Simulation summary

We ran GGA-PBEsol on the band of the Si-O stretch of OH bonded to Si (mixed with the bend of OH bonded to Si; motion of the slab's own bonds; the lower in wavenumber of 2 such; one mode per cell) at the reacting site after the step O-HfCl3* + iPrOH → O-HfCl2(OiPr)* + HCl (earlier: HfCl4 binds at O-H and loses Cl as HCl) on α-cristobalite SiO2(101) surface with 4.9 single silanol groups per nm² (1.6 nm² per periodic cell) (remark: not checked against measurements; another conformer than in r2SCAN+rVV10; the product may have lower forms; rough, from few k-points) and found that its IR band intensity per simulation cell (sum over both field directions parallel to the surface) is 180 km/mol.